Computed values

| crystal | case | theory | remark | quadrupole coupling C_Q of ¹⁷O [MHz] |
|---|---|---|---|---|
| am-InGaZnO4 | O atom (bonded to 2 In and 1 Ga at 1.87 to 2.14 Å), undefected host, quenched structure no. 1 | HSE06 on r2SCAN geometries | such values missed their lab check; a learned potential made the glass | 6.07 |